When pyrochlore Lu2Ti2O7 in Fd-3m (-0.5% uniaxial strain along [001]) is calculated with r2SCAN+rVV10+SOC, the E_strained − E_unstrained is 0.282 meV per atom and the uniaxial stress σ (positive in tension) is -1.604 GPa. We ran DFT (PBEsol) on MnCoAl₄ in P4/mmm and found that its DOS near EF (about ±0.4 eV) is 0.483 states/eV per atom, its spin polarisation near the Fermi level is -56.24 %, its highest Gamma-point phonon wavenumber of the calculated cell is 447.5 cm-1 and its maximum spin magnetic moment on a single atom is 0.857 μ_B. We ran PET-MAD-S 1.6+D3(BJ) (machine-learned potential) on Cs₃RbTeHI in I4mm and found that its shear modulus (VRH average) is 6.40 GPa, its VRH Young's modulus is 16.26 GPa, its c11 is 21.07 GPa, its c12 is 4.42 GPa, its c13 is 7.66 GPa and its c33 is 26.10 GPa. We ran DFT-LDA on wurtzite boron phosphide and found that its enthalpy of formation is -0.44 eV atom⁻¹. Experimentally, BP (cubic, F-43m) has a formation enthalpy of -27.6 kcal/mol (298 K).